First-principles data

We ran DFT (PBEsol) on MgSbAs (Pna2_1, no. 33) and found that its polycrystalline P-wave velocity is 3.754 km/s, its transverse elastic wave velocity in the polycrystal is 1.841 km/s and its Debye temperature ΘD from the average sound velocity is 196.7 K.

When ordered GdMnSi2.5Ge0.5 (Amm2, no. 38) is calculated with DFT (r2SCAN), the polycrystalline P-wave velocity is 5.156 km/s, the transverse elastic wave velocity in the polycrystal is 2.848 km/s and the Debye temperature ΘD from the average sound velocity is 368.9 K.

We ran MACE-MPA-0 (machine-learned potential) on Ba4O3 (P-43m, no. 215) and found that its polycrystalline P-wave velocity is 2.857 km/s, its transverse elastic wave velocity in the polycrystal is 1.463 km/s and its Debye temperature ΘD from the average sound velocity is 152.4 K.

We ran PET-OMAD-S (machine-learned potential) on ordered ScSe0.75S0.25 (Pm-3m, no. 221) and found that its polycrystalline P-wave velocity is 5.576 km/s, its transverse elastic wave velocity in the polycrystal is 3.020 km/s and its Debye temperature ΘD from the average sound velocity is 375.8 K.

When ordered AgIn0.5Ga0.5Se0.5Te1.5 (P1, no. 1) is calculated with HSEsol, the polycrystalline P-wave velocity is 3.499 km/s, the transverse elastic wave velocity in the polycrystal is 1.710 km/s and the Debye temperature ΘD from the average sound velocity is 184.5 K.

We ran DFT-LDA on ordered In0.5Al0.5P0.5Sb0.5 (P222_1, no. 17) and found that its polycrystalline P-wave velocity is 4.754 km/s, its transverse elastic wave velocity in the polycrystal is 2.590 km/s and its Debye temperature ΘD from the average sound velocity is 289.8 K.

We ran DFT (PBEsol) on W2CrMo3 (Amm2, no. 38) and found that its polycrystalline P-wave velocity is 5.949 km/s, its transverse elastic wave velocity in the polycrystal is 3.169 km/s and its Debye temperature ΘD from the average sound velocity is 429.1 K.

We ran DFT (PBEsol) on VMoNbC3 (Imm2, no. 44) and found that its polycrystalline P-wave velocity is 8.865 km/s, its transverse elastic wave velocity in the polycrystal is 5.132 km/s and its Debye temperature ΘD from the average sound velocity is 787.1 K.